Crystal & Symmetry & System & Functional & Result & measured \\
\hline
orthorhombic Sb$_{2}$Te$_{3}$ & Pnma, #62 & - & PBE+D3(BJ) & cell length a 12.49 Å; unit-cell edge length b 4.217 Å; lattice parameter c 12.02 Å; mass per unit volume 6.572 g/cm^3; average nearest-neighbor distance 2.911 Å & Sb2Te3 (R-3m): density = 6.44 g/cm³ (298 K) \\
rhombohedral PbSnSeTe & R3m, #160 & -2.4% biaxial strain in the (0001) plane & DFT (PBEsol) & cell length a 4.275 Å; lattice parameter c 22.00 Å; mass per unit volume 7.616 g/cm^3; average nearest-neighbor distance 3.022 Å; smallest first-neighbour distance of lead 3.068 Å; longest Pb bond length in the first coordination shell 3.165 Å & - \\